First-principles data

AlGaAs2 in Ima2, no. 46; GGA-PBE; enthalpy of formation: -0.42 eV atom⁻¹